First-principles data

Y$_3$InPN$_3$ (P4/mmm) by DFT-PBEsol (remark: doubtful: the cell and its end members may not have kept one structure) -> energy of mixing from Y3InN4 and Y3InP4 in the Pm-3m structure 263.8 meV/atom
Y$_3$InP$_3$N (P4/mmm) by DFT-r2SCAN (remark: doubtful: the cell and its end members may not have kept one structure) -> energy of mixing from Y3InN4 and Y3InP4 in the Pm-3m structure 236.4 meV/atom